Calculated properties

With optPBE-vdW, we obtain for an atomically thin sheet of CoTeBr [C2/m] (2 layers) an ionization energy of 5.2 eV. With DFT (PBEsol), we obtain for the (100) surface of RbKCaH4 [I4mm] (4.4 Å film) an ionization energy of 4.0 eV. With r2SCAN+rVV10, we obtain for the (110) face of K2MnHgCl6 [P-1] (3.6 Å film) (remark: not the ground state) an ionization energy of 5.3 eV. Calculations on the (110) face of MgSn2Sb2 [Cmc2_1] (9.1 Å film) with HSE03 (remark: doubtful: this k-mesh is coarse for a metal) yield an ionization energy of 4.2 eV. Calculations on the (100) surface of Ac4CoCl5 [Immm] (8.0 Å film) with r2SCAN+rVV10 yield an ionization energy of 2.7 eV. Calculations on the (010) face of InAl2Sb3 [Imm2] (13.3 Å film) with DFT-LDA yield an ionization energy of 4.7 eV. Calculations on the (110) face of chalcopyrite silver indium diselenide (10.7 Å film) with SCAN yield an ionization energy of 5.9 eV. With HISS, we obtain for an atomically thin sheet of In6Ga2TeSe7 (remark: doubtful) an ionization energy of 6.6 eV. Calculations on a sheet of Hf5Se6Te4 with DFT (r2SCAN) yield an ionization energy of 5.1 eV. With HISS+SOC, we obtain for the (110) face of post-perovskite magnesium metagermanate [Cmcm] (8.1 Å film) an ionization energy of 7.8 eV. Calculations on the (11-20) surface of RuCoPbO6 [P312] (5.0 Å film) with hybrid DFT (HSE06) yield an ionization energy of 7.1 eV. Calculations on the (001) face of monoclinic germanium oxide (4.4 Å film) with DFT (r2SCAN) yield an ionization energy of 7.4 eV. Calculations on the (11-20) surface of MgSc2MnO6 [R-3] (10.5 Å film) with DFT (r2SCAN) yield an ionization energy of 6.0 eV. With vdW-DF2, we obtain for the (11-20) surface of MgCdZn3Te5 [R3m] (4.4 Å film) an ionization energy of 5.7 eV. With r2SCAN+D4, we obtain for the (101) face of lithium chloride [P4_2/mnm] (10.1 Å film) an ionization energy of 7.7 eV. Calculations on the (11-20) surface of ZnMoN2 [P63mc] (4.3 Å film) with SG4 yield an ionization energy of 4.6 eV. With PBEsol+D3(BJ), we obtain for the (100) face of Pb2AuI7 [P-1] (4.3 Å film) an ionization energy of 5.7 eV. Calculations on the (100) face of YScIn2N4 [I-4m2] (7.1 Å film) with DFT (PBEsol) yield an ionization energy of 4.0 eV. With HISS, we obtain for the (110) face of NaTaN2 [I-42d] (7.5 Å film) an ionization energy of 4.7 eV. Calculations on the (010) surface of Sr2PdO4 [Pbam] (9.8 Å film) with r2SCAN+D3(BJ)-ATM yield an ionization energy of 4.0 eV. With HSE12s, we obtain for the (110) surface of HfSnS3Se [Imm2] (5.2 Å film) an ionization energy of 6.5 eV. With PBEsol+U, we obtain for the (110) face of TiGeO4 [C2/m] (3.5 Å film) an ionization energy of 7.5 eV. In experiments on SiO2 (amorphous), the ionisation energy is 9.4 eV. Calculations on the (110) face of rutile-type silicon dioxide (8.9 Å film) with r2SCAN+D3(BJ) yield an ionization energy of 8.1 eV. Calculations on an atomically thin sheet of InAlSe3 with v2-sregTM (remark: doubtful) yield an ionization energy of 6.4 eV.